{"formula": "Mg2ZnS2Te", "sg": "Cmc21", "xc": "PET-OMat-S (machine-learned potential)", "volume per atom [Å³ per atom]": 25.2}
{"formula": "Cr3Ge", "sg": "Pm-3n", "case": "-1.5% biaxial strain in the (111) plane", "xc": "DFT-r2SCAN", "remark": "doubtful: the average over energy may be far from the value at the Fermi level itself, and can even change the other way", "density of electronic states g(E) within roughly 0.2 eV on either side of the Fermi level [states/eV per atom]": 0.701}
{"formula": "tetragonal FeIrPt6", "sg": "I4/mmm, No. 139", "case": "+2% biaxial strain in the (001) plane, other dimensions held", "xc": "DFT-PBEsol", "mean NN distance [Å]": 2.725, "shortest center-to-vertex distance in the Ir coordination polyhedron [Å]": 2.704, "largest Ir–ligand distance in the first coordination shell [Å]": 2.784}
{"formula": "Cd4SnSiO8", "sg": "P2/m", "xc": "DFT-PBEsol", "lowest zone-center optical phonon frequency (negative if imaginary) [1/cm]": 22.70}
{"formula": "tetragonal Cs2PdZnBr6", "sg": "I4/mmm, No. 139", "xc": "DFT-PBEsol", "spectral reflectance at 589 nm [%]": 24.60, "refractive index at 589 nm": 2.727, "589 nm extinction coefficient": 0.759, "refractive index at 193 nm": 2.248, "193 nm extinction coefficient": 0.712}
{"formula": "monoclinic Ta5Sb", "sg": "P2/m, No. 10", "xc": "MS-B86bl", "enthalpy of formation [eV atom⁻¹]": -0.06}
{"formula": "trigonal Nb2TiTaC4", "sg": "P3m1, No. 156", "xc": "vdW-DF3-opt2", "enthalpy of formation [eV atom⁻¹]": -0.23}
{"formula": "rhombohedral Nb2V3Fe", "sg": "R-3m, No. 166", "case": "-1.6% biaxial strain in the (0001) plane", "xc": "SevenNet-0 (machine-learned potential)", "volume per atom [Å³ per atom]": 14.4}